First-principles data

At the RPBE on rescaled rev-vdW-DF2 geometries level, In in place of one Si atom 6.1 Å below the Si-terminated CoSi2(111) surface (remark: the same calculation in rev-vdW-DF2 missed its lab check on pure metals; the thin clean slab is slightly more stable with its upper planes slid) shows an E_form(In_Si) with respect to InH3(g) − 3/2 H2(g) and solid Si of 0.34 eV.
According to RPBE on rescaled rev-vdW-DF2 geometries, Mg_Ni in NiSi(111) (Ni/Si-terminated, site depth 0.5 Å) (axes chosen so that b < a < c) (remark: the same calculation in rev-vdW-DF2 missed its lab check on pure metals; a host atom moved far off its site) has an energy to replace one nickel atom with magnesium, using solid magnesium and ferromagnetic solid nickel as reservoirs of 0.35 eV and a solute segregation energy (zero at the corresponding site 4.0 Å deep, negative where this site is more stable) of -2.07 eV.
According to RPBE on rescaled rev-vdW-DF2 geometries, substitutional N at a lattice site 4.5 Å below the stepped Rh(211) surface (N does not stay on-site when relaxed) (remark: the same calculation in rev-vdW-DF2 missed its lab check on pure metals) has an E_form(N_Rh) with respect to NH3(g) − 3/2 H2(g) and solid Rh of 3.71 eV.
According to r2SCAN+rVV10 on rescaled rev-vdW-DF2 geometries, substitutional Mo at a site 2.2 Å below the Ti(0001) surface (remark: the same calculation in rev-vdW-DF2 missed its lab check on pure metals; magnetic, but relaxed without spin) has a substitutional energy of Mo at the Ti site (μ_Mo and μ_Ti from the pure solids) of 0.45 eV.
According to RPBE on rescaled rev-vdW-DF2 geometries, substitutional F at the Si site 4.4 Å below the Co/Si-terminated CoSi(100) surface (remark: the same calculation in rev-vdW-DF2 missed its lab check on pure metals; the clean slab may be magnetic) has an E_sub (F from HF(g) − ½H2(g), Si to Si(s)) of 4.72 eV.
According to BEEF-vdW on rescaled rev-vdW-DF2 geometries, Cu in place of one Al atom 4.7 Å below the Al-terminated θ-CuAl2(001) surface (remark: the same calculation in rev-vdW-DF2 missed its lab check on pure metals) has a substitutional energy of Cu at the Al site (μ_Cu and μ_Al from the pure solids) of 0.25 eV.
At the r2SCAN+rVV10 on rescaled rev-vdW-DF2 geometries level, F-doped Pd(111) (one substitutional F in the topmost layer) (F does not stay on-site when relaxed) (remark: the same calculation in rev-vdW-DF2 missed its lab check on pure metals) shows an E_sub (F from HF(g) − ½H2(g), Pd to Pd(s)) of 1.08 eV and a solute segregation energy (zero at the corresponding site 4.5 Å deep, negative where this site is more stable) of -1.49 eV.
At the r2SCAN+rVV10 on rescaled rev-vdW-DF2 geometries level, Cl in place of one Ta atom 4.0 Å below the Al-terminated Al3Ta(110) surface (Cl relaxes off the site) (remark: the same calculation in rev-vdW-DF2 missed its lab check on pure metals) shows an E_sub (Cl from HCl(g) − ½H2(g), Ta to Ta(s)) of 3.21 eV.
According to r²SCAN, Na at an Ta site in a-TaN (averaged over the different sites) (remark: not checked against measurements; a learned potential made the glass) has an energy of substitution with Na and Ta chemical potentials taken from the bulk elements of 1.35 eV.
At the r2SCAN+rVV10 on rescaled rev-vdW-DF2 geometries level, Cl in place of one Al atom 4.4 Å below the Al/Ir-terminated IrAl(110) surface (remark: the same calculation in rev-vdW-DF2 missed its lab check on pure metals) shows an E_sub (Cl from HCl(g) − ½H2(g), Al to Al(s)) of 7.90 eV.
According to rev-vdW-DF2, Al-terminated RuAl(100) with one Ru atom 4.3 Å below the surface replaced by Sb (remark: this method missed its lab check on pure metals) has an E_form(Sb_Ru) with respect to SbH3(g) − 3/2 H2(g) and solid Ru of 0.14 eV.
According to RPBE on rescaled rev-vdW-DF2 geometries, C_Al in Al3Sc(111) (Al/Sc-terminated, site depth 2.5 Å) (C does not stay on-site when relaxed) (remark: the same calculation in rev-vdW-DF2 missed its lab check on pure metals) has an energy cost of replacing one aluminum atom by carbon, relative to gaseous CH4 less 2 H2 and to solid aluminum of 3.40 eV and a solute segregation energy (zero at the corresponding site 4.9 Å deep, negative where this site is more stable) of -0.17 eV.
According to BEEF-vdW on rescaled rev-vdW-DF2 geometries, F in place of one Zr atom 4.6 Å below the Si-terminated ZrSi2(021) surface (axes c < a < b, F relaxes off the site) (remark: the same calculation in rev-vdW-DF2 missed its lab check on pure metals) has an E_sub (F from HF(g) − ½H2(g), Zr to Zr(s)) of 4.69 eV.
According to BEEF-vdW on rescaled rev-vdW-DF2 geometries, one oxygen atom replacing a host atom 1.7 Å beneath the (100) face of ferromagnetic nickel (O does not stay on-site when relaxed) (remark: the same calculation in rev-vdW-DF2 missed its lab check on pure metals) has a substitution energy E_sub with μ_O = E(H2O) − E(H2) in the gas phase and μ_Ni from FM bulk Ni of 0.73 eV and a solute segregation energy (zero at the corresponding site 5.2 Å deep, negative where this site is more stable) of -2.30 eV.
According to r2SCAN+rVV10 on rescaled rev-vdW-DF2 geometries, one bromine atom incorporated substitutionally on the tantalum sublattice 3.7 Å beneath the epsilon-TaN(10-11) surface terminated by nitrogen (Br does not stay on-site when relaxed) (remark: the same calculation in rev-vdW-DF2 missed its lab check on pure metals; metastable, as a structure with a displaced host atom lies over 1 eV lower) has an E_sub (Br from HBr(g) − ½H2(g), Ta to Ta(s)) of 9.57 eV.
According to r2SCAN+rVV10 on rescaled rev-vdW-DF2 geometries, Hf substituting for one Si atom at a depth of 1.9 Å in Si-terminated NbSi2(10-12) (remark: the same calculation in rev-vdW-DF2 missed its lab check on pure metals) has a substitutional energy of Hf at the Si site (μ_Hf and μ_Si from the pure solids) of 1.55 eV and a solute segregation energy (zero at the corresponding site 4.1 Å deep, negative where this site is more stable) of 0.07 eV.
According to BEEF-vdW on rescaled rev-vdW-DF2 geometries, C-doped Ir(100) (one substitutional C in the topmost layer) (C does not stay on-site when relaxed) (remark: the same calculation in rev-vdW-DF2 missed its lab check on pure metals; the real surface reconstructs, unlike this one) has an energy cost of replacing one iridium atom by carbon, relative to gaseous CH4 less 2 H2 and to solid iridium of 1.75 eV and a solute segregation energy (zero at the corresponding site 3.8 Å deep, negative where this site is more stable) of -2.61 eV.
At the RPBE on rescaled rev-vdW-DF2 geometries level, In in place of one Si atom in the top plane of the Ru/Si-terminated CsCl-type RuSi(110) surface (remark: the same calculation in rev-vdW-DF2 missed its lab check on pure metals) shows an E_form(In_Si) with respect to InH3(g) − 3/2 H2(g) and solid Si of -1.66 eV and a solute segregation energy (zero at the corresponding site 4.2 Å deep, negative where this site is more stable) of -2.28 eV.
At the r²SCAN level, Rh at an Ru site in a-Ru50Ti50 (averaged over the different sites) (remark: not checked against measurements; a learned potential made the glass) shows an energy of substitution with Rh and Ru chemical potentials taken from the bulk elements of -0.49 eV.
At the r2SCAN+rVV10 on rescaled rev-vdW-DF2 geometries level, substitutional Ti at a lattice site 3.9 Å below the stepped Ru(10-15) surface (remark: the same calculation in rev-vdW-DF2 missed its lab check on pure metals) shows a substitutional energy of Ti at the Ru site (μ_Ti and μ_Ru from the pure solids) of -1.30 eV.
According to RPBE on rescaled rev-vdW-DF2 geometries, Si-terminated Mo3Si(110) with one Mo atom 0.6 Å below the surface replaced by Hf (remark: the same calculation in rev-vdW-DF2 missed its lab check on pure metals) has a substitutional energy of Hf at the Mo site (μ_Hf and μ_Mo from the pure solids) of -1.05 eV and a solute segregation energy (zero at the corresponding site 4.1 Å deep, negative where this site is more stable) of -1.01 eV.
According to r2SCAN+rVV10 on rescaled rev-vdW-DF2 geometries, C in place of one Ni atom in the top plane of the Ni-terminated δ-Ni2Si(100) surface (axes b < a < c, C relaxes off the site) (remark: the same calculation in rev-vdW-DF2 missed its lab check on pure metals; the clean slab may be magnetic) has a C-for-Ni replacement energy (reservoirs: gaseous CH4 minus 2 H2, ferromagnetic bulk Ni) of 3.19 eV.
At the r2SCAN+rVV10 on rescaled rev-vdW-DF2 geometries level, substitutional I at a site 2.1 Å below the Cu(111) surface (remark: the same calculation in rev-vdW-DF2 missed its lab check on pure metals; metastable, as a structure with a displaced host atom lies over 1 eV lower) shows an E_sub (I from HI(g) − ½H2(g), Cu to Cu(s)) of 2.75 eV and a solute segregation energy (zero at the corresponding site 4.1 Å deep, negative where this site is more stable) of -0.14 eV.
At the r2SCAN+rVV10 on rescaled rev-vdW-DF2 geometries level, Ti in place of one Ir atom 0.6 Å below the Si-terminated IrSi(011) surface (axes b < a < c) (remark: the same calculation in rev-vdW-DF2 missed its lab check on pure metals) shows a substitutional energy of Ti at the Ir site (μ_Ti and μ_Ir from the pure solids) of 0.22 eV and a solute segregation energy (zero at the corresponding site 3.5 Å deep, negative where this site is more stable) of 0.31 eV.